## magnesium zinc oxide (MgZnO2) (space group P3m1), -0.8% uniaxial strain along [11-20]
PET-OMAD-S (machine-learned potential) results
strain energy: 0.287 meV atom⁻¹
uniaxial stress (tension positive): -0.956 GPa

## Pb3ZrTi2O9 (space group Pmm2), +0.75% uniaxial strain along [100]
GGA-PBEsol results
strain energy: 0.330 meV atom⁻¹
uniaxial stress (tension positive): 1.107 GPa

## vanadium niobium sulfide (VNbS4) (space group Cmmm), +1% biaxial strain in the (001) plane
MACE-MPA-0 (machine-learned potential) results
strain energy: 1.768 meV atom⁻¹
average in-plane stress (tensile positive): 1.469 GPa

## NaNO3 (space group R32), +4.5% shear strain between [1-100] and [0001]
PET-MAD-S 1.6 (machine-learned potential) results
strain energy: 0.417 meV atom⁻¹
τ_shear: 0.281 GPa

## Ag7CuNi4Sn4 intermetallic (space group Pm), -2% biaxial strain in the (010) plane
MACE-MPA-0 (machine-learned potential) results
strain energy: 4.222 meV atom⁻¹
average in-plane stress (tensile positive): -2.133 GPa

## C, sheet, +2.4% biaxial strain in its plane
AIREBO (force field) results
strain energy: 36.52 meV atom⁻¹
mean normal membrane stress (tension positive): 8.996 N/m

## HfGe2SiO8 (space group P3), +2.4% biaxial strain in the (0001) plane
GGA-PBE results
strain energy: 2.264 meV atom⁻¹
average in-plane stress (tensile positive): 0.961 GPa

## magnesium cadmium zinc sulfide (Mg2Cd4ZnS7) (space group R-3m), +2% biaxial strain in the (0001) plane
r²SCAN results
strain energy: 7.100 meV atom⁻¹
average in-plane stress (tensile positive): 2.925 GPa